Simulation summary

formula & symmetry & system & functional & result \\
\hline
GaAlS$_3$ (gallium aluminum sulfide) & Cmc2$_1$ & -1.5% biaxial strain in the (010) plane & rev-vdW-DF2 & atomic volume 19.2 Å³/atom \\
Ni$_4$ZnO$_8$ (nickel zinc oxide) & R$\bar{3}$m & - & r²SCAN-L & density of states N(E) averaged over approximately E$_F$ ± 0.4 eV 0.411 states/eV per atom; spin polarization P close to the Fermi level 18.48 %; maximum spin magnetic moment on a single atom 1.502 μB \\
B2 caesium bromide & - & -2.4% biaxial strain in the (110) plane, other dimensions held & LDA & effective mass of electrons 0.48 mₑ \\
CrCu$_2$ZnN (chromium copper zinc nitride) & P4/mmm & -4.5% biaxial strain in the (001) plane & MACE-MPA-0 (machine-learned potential) & atomic volume 11.1 Å³/atom \\
Li2AlBSe4 & I-4 & - & r2SCAN & elastic constant C$_{13}$ 42.18 GPa; elastic constant C$_{33}$ 61.70 GPa; elastic constant C$_{44}$ 37.58 GPa; Poisson's ratio ν$_H$ in the Hill approximation 0.287; aggregate compressional wave velocity V$_P$ 4.649 km s⁻¹; polycrystalline shear wave velocity 2.540 km s⁻¹ \\
intermetallic BaIrPb & P4/nmm & - & OFR2 & density of states N(E) averaged over approximately E$_F$ ± 0.2 eV 0.729 states/eV per atom \\
C2H8N2 & P21/c & - & LDA & effective mass of electrons 0.67 mₑ \\
Ga$_3$InN$_2$As$_2$ & Pm & - & MACE-MPA-0 (machine-learned potential) & E$_{form}$ -0.14 eV/atom \\
intermetallic Ta$_5$Nb$_3$ & P4/mmm & +1.5% biaxial strain in the (001) plane & SOGGA & atomic volume 17.8 Å³/atom \\
Sc$_5$In$_2$N$_7$ (scandium indium nitride) & C2/m & C2/m order with 38% unlike pairs & PET-OMAD-S (machine-learned potential) & lowest q = 0 optical phonon frequency ν$_{opt}$ (minus sign if imaginary) 113.3 cm-1 \\
LaTaN2O & P4mm & - & BEEF-vdW & lowest q = 0 optical phonon frequency ν$_{opt}$ (minus sign if imaginary) 65.07 cm-1 \\
MnRuBr$_6$ (manganese ruthenium bromide) & C2/m & - & r²SCAN+rVV10 & lattice parameter along the a axis 6.434 Å; b 11.22 Å; lattice constant c 6.408 Å; crystal density 4.854 g cm⁻³; ⟨d$_{NN}$⟩ 2.499 Å; conventional unit-cell parameter β 110.0 deg \\